Computed values

r2SCAN+rVV10 gives the CuTiHf (110) surface in P4/nmm, #129 (thickness t = 4.3 Å) a surface energy σ of 2.2 J m⁻². DFT (PBEsol) predicts that the AlAgZr (10-10) surface in P-62m, #189 (thickness t = 11.7 Å) has a surface energy σ of 1.9 J m⁻². TM predicts that the Al3GaP2Sb2 (010) surface in Cm, #8 (thickness t = 4.1 Å) (remark: doubtful: it includes the strain energy of another functional's geometry) has a surface energy σ of 0.6 J m⁻². r2SCAN+SOC gives the MoWTaSi6 (110) surface in I4mm, #107 (thickness t = 4.5 Å) (remark: doubtful: it includes the strain energy of another functional's geometry) a surface energy σ of 2.2 J m⁻². hybrid DFT (HSE06) gives the (110) surface of Mg2Zr2Ti in I4/mmm (6.4 Å film) (remark: doubtful: it includes the strain energy of another functional's geometry) a surface energy σ of 1.5 J m⁻². hybrid DFT (HSE06) predicts that the (010) surface of SnTiO3 in P21/m (7.5 Å film) has a surface energy σ of 0.4 J m⁻². DFT (r2SCAN) predicts that the La2MgO4 (110) surface in Cmce, #64 (thickness t = 10.0 Å) has a surface energy σ of 1.4 J m⁻². r2SCAN+SOC predicts that the Tl2Na3Br5 (100) surface in C2/m, #12 (thickness t = 12.6 Å) (remark: doubtful: it includes the strain energy of another functional's geometry) has a surface energy σ of 0.2 J m⁻².